Q: What does r2SCAN+rVV10 with HSE06 band edges give for Zn on Ge's site in Ge4Se3S in P-1 (an ordered alloy, on the 2i site with 1 S + 2 Se neighbours at a mean 2.53 Å) (remark: a charge may not be stable)?
A: The transition level above valence band (0/-2) is 1.17 eV and the transition level below conduction band (0/-2) is 0.28 eV.